Simulation summary

We ran rev-vdW-DF2 on the band of the Si-O stretch of OH bonded to Si (mixed with the motion of the slab's own bonds; 2 modes per cell) at the reacting site after the step Hf-O-H* + SiCl4 → Hf-O-SiCl3* + HCl (earlier: HfCl4 binds at O-H and loses Cl as HCl, then H2O replaces the grafted group's Cl with OH, releasing HCl (three times)) on SiO2(101) (α-cristobalite, 4.9 single silanols/nm²) (1.6 nm² cell) (remark: such values missed their lab check in r2SCAN+rVV10; the product may have lower forms) and found that its harmonic wavenumber (intensity-weighted mean) is 927 cm-1.
We ran rev-vdW-DF2 on the band of the bend of NH bonded to two Si (mixed with the antisymmetric Si-N stretch of NH bonded to two Si; the higher in wavenumber of 2 such; 4 modes per cell) on amorphous Si3N4 with 4.3 F and 4.3 NH per nm² (1.2 nm² cell) (remark: such values missed their lab check in r2SCAN+rVV10; one small patch, and a learned potential made the glass) and found that its harmonic wavenumber (intensity-weighted mean) is 1086 cm-1.
When the band of the N-C stretch of CH3 bonded to N (mixed with the N-C stretch of CH2 bonded to C and N; skeletal bend at Hf bonded to three N and O; the higher in wavenumber of 2 such; 2 modes per cell) at the reacting site after the step O-H* + Hf(NEtMe)4 → O-Hf(NEtMe)3* + HNEtMe on (OH + H)/Si(100)-(2×1) with one pair on every dimer and all pairs oriented alike along the row (1.2 nm² cell) is calculated with rev-vdW-DF2 (remark: the product may have lower forms), the harmonic wavenumber (intensity-weighted mean) is 1136 cm-1.
We ran PBEsol at r²SCAN's lattice on a Si–Sn defect pair (SiHf–SnHf) in monoclinic hafnium oxide (charge -2, C1 symmetry, local vibrational mode: the 3rd highest of 3) (remark: its lab check passed, but had no case like this; the structure may be metastable in r2SCAN; may lie within the host's longitudinal optical band) and found that its harmonic wavenumber is 811 cm-1.